With r2SCAN+rVV10//rev-vdW-DF2, we obtain for TaF₄_ad on N-term. ε-TaN(101̄1) (remark: the same calculation in rev-vdW-DF2 missed its lab check) an adsorption energy (negative if bound) of -4.91 eV and a formation energy (against Ta(s), HF(g) and H2(g)) of -8.04 eV.
With G0W0 from r2SCAN + r2SCAN relaxation energies, we obtain for interstitial Ti in MgO (Fm-3m) (remark: a lower state may be missing; the guest may have taken a host atom's site; less sure for a partly filled d or f shell; an unsure finite-size correction; the host's gap may be too narrow; not converged with the cell's size; not checked against measurements) a transition level above valence band (+4/+3) of 2.50 eV.